DFT results

The (100) surface of TiV3 [P4/nmm] (7.5 Å film) was studied in r2SCAN, where its mean nearest-neighbour (NN) spacing equals 2.513 Å, its film thickness (nucleus to nucleus) equals 5.956 Å and its shortest interatomic distance d_min equals 2.395 Å.

Within HSE06, the (11-20) surface of Cs2K2CdP2 [R-3m] (5.8 Å film) is found to have a mean nearest-neighbour (NN) spacing of 2.939 Å, a film thickness (nucleus to nucleus) of 3.442 Å and a shortest interatomic distance d_min of 2.420 Å.

A (001)-oriented surface of orthorhombic CrO3Y (10.4 Å thin film) was studied in r2SCAN (remark: not the ground state), where its mean nearest-neighbour (NN) spacing equals 2.012 Å, its film thickness (nucleus to nucleus) equals 9.537 Å and its shortest interatomic distance d_min equals 1.897 Å.

Within PBEsol, a (001)-oriented surface of BaS4Ti [C2/c, monoclinic] (11.1 Å thin film) is found to have a mean nearest-neighbour (NN) spacing of 2.309 Å, a film thickness (nucleus to nucleus) of 10.26 Å and a shortest interatomic distance d_min of 2.073 Å.

A (110)-oriented surface of AgLa2OP2 [C2/m, monoclinic] (8.0 Å thin film) was studied in HSE06, where its mean nearest-neighbour (NN) spacing equals 2.359 Å, its film thickness (nucleus to nucleus) equals 6.956 Å and its shortest interatomic distance d_min equals 2.177 Å.

Within r2SCAN, a (0001)-oriented surface of Mo4VW8 [R-3m, rhombohedral] (11.7 Å thin film) is found to have a mean nearest-neighbour (NN) spacing of 2.621 Å, a film thickness (nucleus to nucleus) of 10.41 Å and a shortest interatomic distance d_min of 2.504 Å.

A (010)-oriented surface of La2NiSn4 [Amm2, orthorhombic] (6.8 Å thin film) was studied in PBEsol, where its mean nearest-neighbour (NN) spacing equals 2.767 Å, its film thickness (nucleus to nucleus) equals 5.292 Å and its shortest interatomic distance d_min equals 2.411 Å.

Within r2SCAN, a (100)-oriented surface of ClMoO5PRb [P4/nmm, tetragonal] (6.5 Å thin film) is found to have a mean nearest-neighbour (NN) spacing of 1.798 Å, a film thickness (nucleus to nucleus) of 6.482 Å and a shortest interatomic distance d_min of 1.519 Å.

A (001)-oriented surface of Au4HfPd4 [I4/mmm, tetragonal] (7.8 Å thin film) was studied in r2SCAN, where its mean nearest-neighbour (NN) spacing equals 2.703 Å, its film thickness (nucleus to nucleus) equals 5.860 Å and its shortest interatomic distance d_min equals 2.589 Å.

A (100)-oriented surface of Ac2CsF7 [Cmmm, orthorhombic] (3.9 Å thin film) was studied in HSE06, where its mean nearest-neighbour (NN) spacing equals 2.435 Å, its film thickness (nucleus to nucleus) equals 3.042 Å and its shortest interatomic distance d_min equals 2.244 Å.

Within r2SCAN, a (110)-oriented surface of B2Co3Mn [Fmm2, orthorhombic] (5.4 Å thin film) is found to have a mean nearest-neighbour (NN) spacing of 2.034 Å, a film thickness (nucleus to nucleus) of 4.585 Å and a shortest interatomic distance d_min of 1.947 Å.

Within HSE06, a (11-20)-oriented surface of N3ScY2 [P-3m1, trigonal] (6.7 Å thin film) is found to have a mean nearest-neighbour (NN) spacing of 2.144 Å, a film thickness (nucleus to nucleus) of 5.020 Å and a shortest interatomic distance d_min of 2.049 Å.

Within PBEsol, a thin film exposing the (10-10) face of PtSrZn (film thickness ~12 Å, plane indexed on the ordered lattice, La replacing the outermost Sr atoms) is found to have a mean nearest-neighbour (NN) spacing of 2.742 Å, a thickness between the outermost atoms of 11.30 Å and a distance from a substituent to the closest unsubstituted atom of the slab of 2.803 Å.

The (110) surface of Ti3Cu [P4/mmm] (4.0 Å film) was studied in r2SCAN, where its mean nearest-neighbour (NN) spacing equals 2.520 Å, its film thickness (nucleus to nucleus) equals 1.921 Å and its shortest interatomic distance d_min equals 2.472 Å.

A thin film exposing the (100) face of C2CoSc (thickness of about 12 Å, with substitution of the outermost Co by Ni) was studied in PBEsol, where its mean nearest-neighbour (NN) spacing equals 1.731 Å, its thickness between the outermost atoms equals 10.05 Å and its distance from a substituent to the closest unsubstituted atom of the slab equals 1.982 Å.

A (100)-oriented surface of Mg2SiSnSr [I4mm, tetragonal] (6.9 Å thin film) was studied in r2SCAN, where its mean nearest-neighbour (NN) spacing equals 2.833 Å, its film thickness (nucleus to nucleus) equals 4.920 Å and its shortest interatomic distance d_min equals 2.578 Å.

Within r2SCAN, a (10-10)-oriented surface of Rh3Zn2Zr [P-3m1, trigonal] (7.5 Å thin film) is found to have a mean nearest-neighbour (NN) spacing of 2.557 Å, a film thickness (nucleus to nucleus) of 6.178 Å and a shortest interatomic distance d_min of 2.495 Å.

A (11-20)-oriented surface of IrRhSi2Zn4 [P-6m2, hexagonal] (4.0 Å thin film) was studied in r2SCAN, where its mean nearest-neighbour (NN) spacing equals 2.367 Å, its film thickness (nucleus to nucleus) equals 2.386 Å and its shortest interatomic distance d_min equals 2.252 Å.

Within r2SCAN, a (100)-oriented surface of As2Cu4Y [P42/mnm, tetragonal] (11.0 Å thin film) is found to have a mean nearest-neighbour (NN) spacing of 2.500 Å, a film thickness (nucleus to nucleus) of 10.46 Å and a shortest interatomic distance d_min of 2.389 Å.

Within r2SCAN, a (110)-oriented surface of Al2CuPd [Fm-3m, cubic] (6.4 Å thin film) is found to have a mean nearest-neighbour (NN) spacing of 2.577 Å, a film thickness (nucleus to nucleus) of 4.319 Å and a shortest interatomic distance d_min of 2.548 Å.

A (110)-oriented surface of AgBr4Cs5 [I4/mmm, tetragonal] (14.5 Å thin film) was studied in r2SCAN, where its mean nearest-neighbour (NN) spacing equals 3.634 Å, its film thickness (nucleus to nucleus) equals 11.47 Å and its shortest interatomic distance d_min equals 3.615 Å.

A (110)-oriented surface of GaHf5Mn4 [P4/mmm, tetragonal] (6.7 Å thin film) was studied in r2SCAN, where its mean nearest-neighbour (NN) spacing equals 2.749 Å, its film thickness (nucleus to nucleus) equals 5.549 Å and its shortest interatomic distance d_min equals 2.696 Å.

A (001)-oriented surface of EuNiSi2 [Cmcm, orthorhombic] (4.0 Å thin film) was studied in PBEsol (remark: not the ground state), where its mean nearest-neighbour (NN) spacing equals 2.445 Å, its film thickness (nucleus to nucleus) equals 2.349 Å and its shortest interatomic distance d_min equals 2.221 Å.

A (001)-oriented surface of HfO8SiSn2 [Immm, orthorhombic] (10.0 Å thin film) was studied in HSE06, where its mean nearest-neighbour (NN) spacing equals 1.870 Å, its film thickness (nucleus to nucleus) equals 9.386 Å and its shortest interatomic distance d_min equals 1.726 Å.